Calculated properties

When Bi4GeSe7 in P-3m1, No. 164 is calculated with r2SCAN+rVV10, the dE_g/dP is -142 meV/GPa, the calculated change in band gap per unit volumetric strain is 4.69 eV, the calculated direct band gap deformation potential ∂Eg,dir/∂ln V is 4.69 eV and the bulk modulus −V(∂P/∂V) is 33.1 GPa.

We ran r2SCAN on CuBSe2 in Pna21, No. 33 and found that its dE_g/dP is 7.9 meV/GPa, its calculated change in band gap per unit volumetric strain is -0.76 eV, its calculated direct band gap deformation potential ∂Eg,dir/∂ln V is -1.52 eV and its bulk modulus −V(∂P/∂V) is 96.3 GPa.

We ran r2SCAN on BaCu(SeO3)2 in C2/c, No. 15 and found that its dE_g/dP is 3.4 meV/GPa, its calculated change in band gap per unit volumetric strain is -0.12 eV, its calculated direct band gap deformation potential ∂Eg,dir/∂ln V is -0.01 eV, its relative change in magnetic moment per unit volumetric strain, (dM/M)/(dV/V) is -0.03 and its bulk modulus −V(∂P/∂V) is 35.9 GPa.

When CuInSeS in I212121 is calculated with r2SCAN, the dE_g/dP is 43.0 meV/GPa, the calculated change in band gap per unit volumetric strain is -2.89 eV, the calculated direct band gap deformation potential ∂Eg,dir/∂ln V is -2.89 eV and the bulk modulus −V(∂P/∂V) is 67.1 GPa.

When Mn2CrTaO6 in R3, No. 146 is calculated with r2SCAN+U, the dE_g/dP is 11.0 meV/GPa, the calculated change in band gap per unit volumetric strain is -2.17 eV, the calculated direct band gap deformation potential ∂Eg,dir/∂ln V is -2.17 eV, the relative change in magnetic moment per unit volumetric strain, (dM/M)/(dV/V) is 0.15 and the bulk modulus −V(∂P/∂V) is 197 GPa.

We ran r2SCAN+rVV10 on Cs3VS4 in Pnma, No. 62 and found that its dE_g/dP is 3.4 meV/GPa, its calculated change in band gap per unit volumetric strain is -0.07 eV, its calculated direct band gap deformation potential ∂Eg,dir/∂ln V is 0.10 eV and its bulk modulus −V(∂P/∂V) is 19.9 GPa.

When ordered CdSe0.2S0.8 in R3m, No. 160 is calculated with r2SCAN+rVV10, the dE_g/dP is 33.2 meV/GPa, the calculated change in band gap per unit volumetric strain is -2.03 eV, the calculated direct band gap deformation potential ∂Eg,dir/∂ln V is -2.03 eV and the bulk modulus −V(∂P/∂V) is 61.0 GPa.

When C17H11CoN3O4 in Pc, No. 7 is calculated with r2SCAN+rVV10, the dE_g/dP is -34.6 meV/GPa, the calculated change in band gap per unit volumetric strain is 0.69 eV, the calculated direct band gap deformation potential ∂Eg,dir/∂ln V is 0.69 eV, the relative change in magnetic moment per unit volumetric strain, (dM/M)/(dV/V) is -0.01 and the bulk modulus −V(∂P/∂V) is 20.0 GPa.